Calculated properties

Q: What does HSE06 hybrid DFT give for Ge₃O₉SiSn (space group C2)?
A: The V/N is 12.3 A^3/atom.